| Formula | Symmetry | Case | Method | Remark | Result |
|---|---|---|---|---|---|
| m-ZrO2(-111) hydroxylated with 4.5 bridging OH nm⁻² | - | reaction C5H13O2Si* + H* → C3H8 + C2H6O2Si* at a full inhibitor layer of trimethoxy(propyl)silane (bound by Si(nPr)(OMe)3 + H* → SiC5H13O2* + CH4O; 2.3 per nm²), slab cell with a surface area of 1.33 nm² | ωB97M-V//r²SCAN+rVV10 | r2SCAN+rVV10 missed its lab check on layers' densities and losses; other bonds change too | ΔE_rxn to the separated products 0.85 eV |
| interstitial O at the coincidence interface of Si-terminated CoSi2(111) with β-Si3N4(0001) | - | A = 0.49 nm² per solute, coincidence lattice of 4:1 surface meshes, azimuthal rotation 0°, Si3N4 strained by -1.2% and -1.2% | RPBE | the same calculation in r2SCAN missed its lab check; an idealized interface, with no sites tried inside the Si3N4; the fracture surfaces are metastable | Rice-Wang change in work of separation per solute atom, solute on the CoSi2 fracture surface (negative if embrittling) 0.50 eV |
| the gas-phase dissociation GeHMe3 → GeHMe2 + CH3 | - | - | CCSD(T)//ωB97X-D3(BJ) | not checked against measurements | bond dissociation energy at 0 K 3.43 eV |
| bare, distorted (100) surface of cubic TaN | - | surface Ta atom (bonded to 5 N, and to Si of the adsorbate; 0.5 Å below the adsorbate-free surface's top heavy atom; one of 2 alike) beside reacted Si2H6 (split into 2 × SiH3 (on Ta)), coverage = 0.65/nm2 | r²SCAN ΔSCF on r²SCAN+rVV10 geometries | its lab check passed, but had no case like this; the thin slab distorts; the surface is metastable, as it has a lower form; the slab is probably too thin, so it may be 0.4 eV off; other products may be lower | Ta 4f7/2 binding energy shift relative to the substrate peak -0.42 eV; ΔBE_initial(Ta 4f7/2) vs. substrate peak -0.57 eV; final-state contribution to the Ta 4f7/2 core-level shift relative to the substrate peak 0.15 eV |
| Al4Ca | I4/mmm | 0.2 at.% excess Al | r²SCAN + dilute-defect thermodynamics | this method missed its lab check on diffusion in compounds | apparent activation energy for diffusion parallel to c by the Al vacancy mechanism at 300 °C, formation and migration energies combined 1.20 eV; E_a = E_f + E_m for diffusion along [001] mediated by Ca antisite-vacancy pairs at 300 °C, effective value 5.65 eV; E_a,eff for Al_i-mediated diffusion along [001] at 300 °C (formation + migration) 2.60 eV |
| gaseous Zr(NH2)2(NMe2) | - | name: diamido(dimethylamido)zirconium | binary-encounter-Bethe (BEB) theory on Hartree-Fock orbitals with an ωB97M-V threshold | not checked against measurements; Hartree-Fock's electronic state may differ from DFT's | total electron ionization cross section at 8 eV 0.736 Å²; total electron ionization cross section at 10 eV 1.34 Å²; total electron ionization cross section at 12 eV 2.36 Å²; total electron ionization cross section at 15 eV 4.18 Å²; total electron ionization cross section at 20 eV 7.85 Å²; total electron ionization cross section at 30 eV 13.0 Å² |
| decomposition of adsorbed SiCl3N(C(CH3)(NCH(CH3)2))(CH(CH3)2) to adsorbed SiCl2N(C(CH3)(NCH(CH3)2))(CH(CH3)2) and an adsorbed chlorine atom on the Co/Si-terminated (100) surface of CoSi | - | - | optB88-vdW//rev-vdW-DF2 | the same calculation in rev-vdW-DF2 missed its lab check; a lower, chelated state may have been missed | E_TS − E_IS, with the adsorbed reactant as initial state 0.52 eV |
| surface reaction NH2N_ads → NH2_ads + N_ads on single-crystal Mo(111) | - | - | rev-vdW-DF2 | - | length of the breaking N-N bond at the TS 1.80 Å; imaginary frequency of the transition state (magnitude, rigid slab) 456 1/cm; q_Bader(ads) at the TS -1.18 e; ZPE correction to the forward barrier -0.08 eV |
| surface reaction W(C2H5)F3_ads → W(C2H5)F2_ads + F_ads on single-crystal W(110) | - | - | harmonic transition-state theory on r²SCAN+rVV10//rev-vdW-DF2 | the same calculation in rev-vdW-DF2 missed its lab check on barriers | 200 °C forward rate constant, log10(k/s⁻¹) 4.8; 300 °C forward rate constant, log10(k/s⁻¹) 6.3; 400 °C forward rate constant, log10(k/s⁻¹) 7.3; log₁₀(k_−1/s⁻¹), reverse step, per site with θ = 1 for each reacting adsorbate, T = 300 °C 4.4 |
| TiAl3 | I4/mmm, tetragonal | vacancy-mediated Pd diffusion, Al-site substitutional–vacancy pair, vacancy also on the Al site | RPBE on r²SCAN geometries | not checked against measurements; the host rearranges differently round the pair and the lone vacancy | impurity–vacancy binding energy (positive if attractive) 0.31 eV |
| rutile TiO2 with 2 Al for Ti and 1 O vacancy in 12 formula units | - | lowest arrangement found, stress-free, space group Pm, the ideal rutile cell's axes a ≤ b, single domain at 0 K and fixed strain | DFT-LDA | the same calculation in r2SCAN+rVV10 missed its lab check; a very soft mode makes the permittivity uncertain along one axis; the cell is polar, so this may be a frozen ferroelectric's response; undoped rutile TiO2 comes out much too soft | Tr(ε_static)/3 194; static dielectric tensor component ε_aa 72.8; static dielectric tensor component ε_bb 72.8; zero-frequency relative permittivity for E ∥ c 437 |
| A-type La2O3 | - | Al at the La position (Al_La), charge +1, spin 1/2, about Cs symmetry, nucleus: O with 5 La at 2.67 to 2.80 Å and 4 O at 2.96 to 3.01 Å, with the most spin | HSE | - | N_p↑ − N_p↓ in the atom's PAW sphere 0.692 electrons |
| the gas-phase dissociative electron attachment e⁻ + Ta(NtBu)(NMe2) → Ta(NMe2) + NtBu⁻ | - | - | PBE0-D3(BJ)//ωB97X-D3(BJ) | not checked against measurements | 0 K thermochemical limit for the reaction 5.60 eV |
| reaction NbCp2* + H* → Nb(Cp)* + CpH* on Si-terminated NbSi2(10-12) | - | - | harmonic transition-state theory on RPBE//rev-vdW-DF2 | a lower path, on which other bonds change too, may exist; the barrier may be far too high, as the path may not begin at the reactant's lowest pose; only an estimate, as no saddle converged | log10 of the forward rate constant in site⁻¹ s⁻¹ at 200 °C and unit coverages 0.2; log10 of the forward rate constant in site⁻¹ s⁻¹ at 300 °C and unit coverages 2.5; log10 of the forward rate constant in site⁻¹ s⁻¹ at 400 °C and unit coverages 4.1; log₁₀(k_−1/s⁻¹), reverse step, per site with θ = 1 for each reacting adsorbate, T = 300 °C -8.8 |
| interstitial hydrogen in amorphous indium zinc oxide (In:Zn = 1:1) | - | number of atoms: 162, sample index: 6 | r²SCAN | a learned potential made the glass; not checked against measurements | mean energy over all O sites relative to the most stable form found, charge +1 0.75 eV; energy scatter (1σ) over all O sites, charge +1 0.35 eV |
| clean Ru(0001) surface | - | full inhibitor layer of butyl(dimethylamino)dimethylsilane (bound by SiMe2(nBu)(NMe2) → SiC8H20N* + ½ H2), A = 1.57 nm², θ = 1.9 molecules nm⁻² | r²SCAN+rVV10 | - | average length of the C–Ru bonds anchoring the molecules to the surface 2.29 Å; average length of the N–Ru bonds anchoring the molecules to the surface 2.35 Å; Bader charge of the largest adsorbed moiety of a molecule, averaged over the molecules -0.38 e; Δμ per cell vs. the uninhibited surface (positive for positive end outward) 1.79 e Å |
| CuAl2 | I4/mcm, tetragonal | suspended (101)-oriented film, 1.12 nm in thickness,, 18-atomic-layer slab, both surfaces Al-terminated, unrelaxed spacing of 0.34 Å to the subsurface Cu layer, T = 300 K, transport along [010] | PBEsol on rescaled r²SCAN geometries | not checked against measurements; partly reconstructed from the ideal cut | ballistic electrical conductance per unit transverse length 8.98 G₀/nm; area-specific ballistic conductance G_bal/A 0.618 ×10¹⁵ S/m²; ratio of ballistic conductance per cross-sectional area to that of the bulk 0.648; conductivity normalised by its bulk value at the same constant τ 0.414 |
| Al atom dissolved interstitially in amorphous SnO2 | - | charge state +3, averaged over cells | PBEsol on r²SCAN geometries | not checked against measurements; a learned potential made the glass; charge or spin leaves the guest in some cells; a lower path may be missing | barrier to diffuse 10 Å from its lowest-energy site 2.89 eV |
| 4H-SiC(0001), with one H on each top Si atom, after adsorbing 6.1 H per nm² | - | removal of one surface atom as SiH4(g), A = 0.98 nm² per surface cell | r²SCAN+rVV10 | not checked against measurements; a rebuilt layer, which a real surface needn't reach; an upper bound; on the hexagonally stacked one of this polytype's two terraces | energy cost of removal at the easiest site found, with any ligands abstracted from the surface 2.81 eV |
| gaseous Re(OH)2 | - | name: dihydroxorhenium | binary-encounter-Bethe (BEB) theory on Hartree-Fock orbitals with an ωB97M-V threshold | not checked against measurements; its ionization threshold is unsure; Hartree-Fock's electronic state may differ from DFT's; a ground state's spin is unsure | peak total electron-impact ionisation cross-section 8.58 Å²; position of the maximum in the electron ionisation cross-section 82 eV |
| reaction AlH2(Me-amd)* → AlH(Me-amd)* + H* on Al/Sc-terminated Al3Sc(111) | - | Me-amd: N,N'-dimethylacetamidinate | r²SCAN+rVV10//rev-vdW-DF2 | this method puts whole depositions too far uphill | surface reaction energy ΔE, each adsorbate in its own cell -0.81 eV |
| the gas-phase dissociation MoCl4(NEt2)⁻ → MoCl4⁻ + NEt2 | - | - | ωB97M-V//ωB97X-D3(BJ) | not checked against measurements | ΔE_diss(0 K) 2.53 eV |
| asymmetric 33.6° grain boundary (-2 -13 5)/(-3 -3 2) (Σ33) in fcc Al | - | - | GGA-PBEsol | not checked against measurements; sensitive to the k-points | grain-boundary energy γ_GB 0.63 J m⁻² |
| gaseous GaI2 | - | name: gallium diiodide | ωB97M-V//ωB97X-D3(BJ) | - | E(cation, optimized) − E(cation, neutral geometry) -0.94 eV; ΔE for anion relaxation from the neutral equilibrium structure -0.73 eV |